Compound; Symmetry; Method; Remark; Result
PdMn8; I4/mmm; r²SCAN+rVV10; -; average volume per atom 10.9 A^3/atom
BeZn5S4Te2; Cm; OFR2; doubtful: it includes the strain energy of another functional's geometry; E_form -0.71 eV per atom
Ti2LiSb3; P-4m2; OFR2; -; E_form -0.41 eV per atom
Ni4In5Sn3; P-43m; PET-OMat-S (machine-learned potential); -; E_form -0.18 eV per atom